According to HSE06 hybrid DFT, Sc on Sb's site in Sr2ScSbO6 in P21/c has a (0/2-) charge transition level above the VBM of 1.15 eV and a (0/2-) charge transition level below the CBM of 4.56 eV. According to r2SCAN+rVV10, NbS2 in R-3m has an exfoliation energy (E_exf) of 21.7 meV/Å², an exfoliation energy of 71 meV atom⁻¹, an exfoliation energy from a more stable stacking of 24.0 meV/Å², a Fermi-level DOS of the isolated layer of 0.64 per eV per atom and a work function of the layer of 5.45 eV. At the r2SCAN meta-GGA level, the (110) surface of CaCr2Al20 in Fd-3m (ending in half a plane of CrAl over 2 Al) shows a specific surface energy of 1.16 J/m2. At the r2SCAN+rVV10 with HSE06 band edges level, Pb on Tl's site in TlLaGeSe4 in Pbca (remark: further charges may be stable) shows a (1+/1-) charge transition level above the VBM of 1.53 eV and a (1+/1-) charge transition level below the CBM of 0.46 eV. According to r2SCAN meta-GGA, the (1 1 1) surface of Ca2ScTaN4 in P2/m (top layer 2 N, then Ca2ScTa, from the bulk band edges) has a valence band maximum below the vacuum level of 3.27 eV. At the HSE06 hybrid DFT level, the (0 1 1) surface of BaCu2Ge2O7 in Pnma (top layer a half layer of O, then a half layer of O and Ge, from the bulk band edges) shows a valence band maximum below the vacuum level of 7.53 eV. According to r2SCAN with HSE06 band edges, a substitutional thulium impurity at the calcium site in garnet-type Ca3Zn3Te2O12 (defect formation energy minimized over growth conditions) has a formation energy at the VBM for charge state +1 of -2.67 eV. According to r2SCAN with HSE06 band edges, Mg on Cu's site in Cu2HgSnSeS3 in Cm (in the growth that favours it most) (remark: further charges may be stable) has a formation energy at the VBM for charge state +1 of -0.09 eV and a formation energy at the VBM for charge state 0 of 0.53 eV. At the r2SCAN meta-GGA level, the neutral lutetium vacancy in M'-type LuTaO4 (Lu-rich conditions) shows a formation enthalpy of 14.80 eV. According to PBE0, a pair made of a substitutional chlorine impurity at the oxygen site and a substitutional fluorine impurity at the oxygen site in monoclinic ZrO2 (remark: the host may rearrange around Cl_O(+3)) has an E_b for (Cl_{O}-F_{O})^{••••} from Cl_{O}^{•••} + F_{O}^{•} (positive = bound) of -0.43 eV. According to r2SCAN meta-GGA, the (2 0 -1) surface of X2-Lu2SiO5 (top layer O, then O, from the bulk band edges) has a valence band maximum below the vacuum level of 6.76 eV. According to r2SCAN with HSE06 band edges, a substitutional oxygen impurity at the arsenic site in c-BAs (defect formation energy minimized over growth conditions) has a formation energy (E_F = E_g/2) of 4.75 eV.